DFT results

According to r²SCAN, InGaBiAs [Pmm2] (3 + 3 superlattice) has a density of 6.452 g/cm³, a mean NN distance of 2.645 Å, a unit-cell edge length a of 4.373 Å, a lattice constant b of 4.395 Å, a length of lattice vector c of 18.82 Å and a mean In–neighbor distance (4 nearest neighbors) of 2.762 Å.

According to r²SCAN, Lu2NiIrAl4 [Amm2] (1 + 1 superlattice) has a density of 8.401 g/cm³, a mean NN distance of 2.551 Å, a unit-cell edge length a of 6.938 Å, a lattice constant b of 4.070 Å, a length of lattice vector c of 9.923 Å and a mean Ni–neighbor distance (9 nearest neighbors) of 2.627 Å.

At the r²SCAN level, TiNbC [P3m1] (3 + 3 superlattice) shows a density of 6.184 g/cm³, a mean NN distance of 2.155 Å, a unit-cell edge length a of 3.097 Å, a length of lattice vector c of 14.82 Å, a mean Ti–neighbor distance (3 nearest neighbors) of 2.134 Å and a mean Nb–neighbor distance (3 nearest neighbors) of 2.186 Å.

According to HSE06, SrCaF4 [P4/mmm] (1 + 1 superlattice) has a density of 3.764 g/cm³, a mean NN distance of 2.419 Å, a unit-cell edge length a of 3.982 Å, a length of lattice vector c of 5.666 Å, a mean Ca–neighbor distance (8 nearest neighbors) of 2.406 Å and a mean Sr–neighbor distance (8 nearest neighbors) of 2.482 Å.

According to HSE06, CdSiO3 [Pm-3m] has a density of 6.862 g/cm³, a mean NN distance of 1.935 Å, a unit-cell edge length a of 3.573 Å and a mean Cd–neighbor distance (12 nearest neighbors) of 2.527 Å. Experiment gives CdSiO3 (P21/c) a density of 4.928 g/cm³.

According to r²SCAN, AgAuAl2 [Pm] (1 + 1 superlattice) has a density of 8.748 g/cm³, a mean NN distance of 2.631 Å, a unit-cell edge length a of 6.481 Å, a lattice constant b of 3.203 Å, a length of lattice vector c of 6.575 Å and an angle between the a and c axes of the conventional cell of 93.57 deg.

At the r²SCAN level, Au4In4BiSb [P-3m1] (1 + 1 superlattice) shows a density of 10.66 g/cm³, a mean NN distance of 2.825 Å, a unit-cell edge length a of 4.523 Å, a length of lattice vector c of 13.87 Å, a mean Sb–neighbor distance (6 nearest neighbors) of 2.991 Å and a mean Bi–neighbor distance (6 nearest neighbors) of 3.082 Å.

At the r²SCAN level, Sr2Mg4CuAu [C2/m] (2 + 2 superlattice) shows a density of 4.301 g/cm³, a mean NN distance of 2.891 Å, a unit-cell edge length a of 11.35 Å, a lattice constant b of 4.348 Å, a length of lattice vector c of 16.68 Å and an angle between the a and c axes of the conventional cell of 90.01 deg.

According to r²SCAN, ZrScCu4Ag6 [Pmm2] (1 + 1 superlattice) has a density of 8.868 g/cm³, a mean NN distance of 2.669 Å, a unit-cell edge length a of 5.046 Å, a lattice constant b of 5.362 Å, a length of lattice vector c of 7.181 Å and a mean Sc–neighbor distance (16 nearest neighbors) of 3.066 Å.

According to r2SCAN+D3(BJ), HfTiSeTe3 [Pm] has a density of 6.877 g/cm³, a mean NN distance of 2.692 Å, a unit-cell edge length a of 6.599 Å, a lattice constant b of 3.815 Å, a length of lattice vector c of 6.600 Å and an angle between the a and c axes of the conventional cell of 90.13 deg.

According to r²SCAN, TaPd3 [Pmmn] has a density of 13.59 g/cm³, a mean NN distance of 2.749 Å, a unit-cell edge length a of 4.569 Å, a lattice constant b of 5.500 Å, a length of lattice vector c of 4.866 Å and a mean Ta–neighbor distance (12 nearest neighbors) of 2.783 Å.

According to r²SCAN, Hf4Zr3Ti3Rh2 [R-3m] (2 + 2 superlattice) has a density of 9.458 g/cm³, a mean NN distance of 2.745 Å, a unit-cell edge length a of 5.745 Å, a length of lattice vector c of 49.28 Å, a mean Ti–neighbor distance (12 nearest neighbors) of 2.956 Å and a mean Zr–neighbor distance (12 nearest neighbors) of 3.031 Å.

According to PBEsol, Co4Al3Si [P4/mmm] has a density of 6.481 g/cm³, a mean NN distance of 2.405 Å, a unit-cell edge length a of 2.795 Å, a length of lattice vector c of 11.31 Å and a mean Co–neighbor distance (8 nearest neighbors) of 2.431 Å.

According to PBEsol, La4Se3S3 [Pm] (1 + 1 superlattice) has a density of 5.327 g/cm³, a mean NN distance of 2.870 Å, a unit-cell edge length a of 8.047 Å, a lattice constant b of 4.152 Å, a length of lattice vector c of 8.304 Å and an angle between the a and c axes of the conventional cell of 92.89 deg.

At the PBEsol level, TlInSn2Bi2 [Pm] (1 + 1 superlattice) shows a density of 9.538 g/cm³, a mean NN distance of 3.366 Å, a unit-cell edge length a of 5.974 Å, a lattice constant b of 3.375 Å, a length of lattice vector c of 8.418 Å and an angle between the a and c axes of the conventional cell of 91.07 deg.

According to r²SCAN, ZrTiTe2 [P-6m2] (1 + 1 superlattice) has a density of 7.177 g/cm³, a mean NN distance of 2.835 Å, a unit-cell edge length a of 3.744 Å, a length of lattice vector c of 7.513 Å, a mean Zr–neighbor distance (6 nearest neighbors) of 2.924 Å and a mean Ti–neighbor distance (6 nearest neighbors) of 2.805 Å.

According to r²SCAN, VMoWSi3C6 [P3m1] (2 + 2 superlattice) has a density of 5.929 g/cm³, a mean NN distance of 1.917 Å, a unit-cell edge length a of 3.104 Å, a length of lattice vector c of 32.70 Å, a mean Mo–neighbor distance (4 nearest neighbors) of 2.044 Å and a mean W–neighbor distance (4 nearest neighbors) of 2.050 Å.

At the r²SCAN level, Ti4SnSb [P-6m2] (1 + 1 superlattice) shows a density of 6.584 g/cm³, a mean NN distance of 2.754 Å, a unit-cell edge length a of 4.747 Å, a length of lattice vector c of 5.583 Å, a mean Sn–neighbor distance (11 nearest neighbors) of 2.931 Å and a mean Sb–neighbor distance (11 nearest neighbors) of 2.934 Å.

At the PBEsol level, HfSnTe4 [P3m1] (1 + 1 superlattice) shows a density of 7.317 g/cm³, a mean NN distance of 2.898 Å, a unit-cell edge length a of 3.980 Å, a length of lattice vector c of 13.36 Å, a mean Sn–neighbor distance (6 nearest neighbors) of 2.918 Å and a mean Hf–neighbor distance (6 nearest neighbors) of 2.879 Å.

At the r2SCAN+D3(BJ) level, Hf2ZrSnS7Te [Cm] (1 + 1 superlattice) shows a density of 5.298 g/cm³, a mean NN distance of 2.556 Å, a unit-cell edge length a of 25.30 Å, a lattice constant b of 3.650 Å, a length of lattice vector c of 6.452 Å and an angle between the a and c axes of the conventional cell of 104.8 deg.

According to r²SCAN, L10 TaIr has a density of 19.49 g/cm³, a mean NN distance of 2.800 Å, a unit-cell edge length a of 2.872 Å, a length of lattice vector c of 3.854 Å and a mean Ta–neighbor distance (12 nearest neighbors) of 2.824 Å.

At the r²SCAN level, Li2RuIrNi2Ga2 [P-4m2] (1 + 1 superlattice) shows a density of 9.667 g/cm³, a mean NN distance of 2.496 Å, a unit-cell edge length a of 4.094 Å, a length of lattice vector c of 5.781 Å, a mean Ir–neighbor distance (8 nearest neighbors) of 2.505 Å and a mean Ru–neighbor distance (8 nearest neighbors) of 2.507 Å.

At the r²SCAN level, Cr10SnGe [Cmmm] (1 + 1 superlattice) shows a density of 8.103 g/cm³, a mean NN distance of 2.425 Å, a unit-cell edge length a of 4.044 Å, a lattice constant b of 8.835 Å, a length of lattice vector c of 8.160 Å and a mean Sn–neighbor distance (14 nearest neighbors) of 2.717 Å.

At the r2SCAN+rVV10 level, TiMoS2TeSe [P3m1] (1 + 1 superlattice) shows a density of 5.446 g/cm³, a mean NN distance of 2.498 Å, a unit-cell edge length a of 3.383 Å, a length of lattice vector c of 12.75 Å, a mean Se–neighbor distance (3 nearest neighbors) of 2.565 Å and a mean Te–neighbor distance (3 nearest neighbors) of 2.718 Å.